DFT results

Crystal, Method, Electron affinity [eV]
hydrogen-terminated (111) diamond surface strained by −1%, HSE, -1.61
(111) silicon face of cubic SiC strained by +2.5% with two-thirds of its sites occupied by fluorine and the rest by bromine, HSE, 5.80